a 3-layer stack of MoSe2 in AbA CaC AbA stacking, sites lettered from the bottom, anions in capitals, in an applied vertical field D/ε0, positive upward, atoms held fixed | LDA (remark: not checked against measurements) | electronic contribution to the vertical polarizability per unit area over ε_0 (field derivative of the potential step): 16.93 Å
3-layer stack of BN in Ab Bc Ca stacking, sites lettered from the bottom, anions in capitals, in an applied vertical field D/ε0, positive upward, atoms held fixed | rev-vdW-DF2 (remark: not checked against measurements) | electronic contribution to the vertical polarizability per unit area over ε_0 (field derivative of the potential step): 6.28 Å
bilayer van der Waals heterostructure of WS2 on MoS2 with parallel alignment and AbA CaC stacking order, sites lettered from the bottom, anions in capitals, strained to a common lattice, in an applied vertical field D/ε0, positive upward, atoms held fixed | HSE06 on r2SCAN+rVV10 geometries (remark: not checked against measurements) | electronic contribution to the vertical polarizability per unit area over ε_0 (field derivative of the potential step): 10.10 Å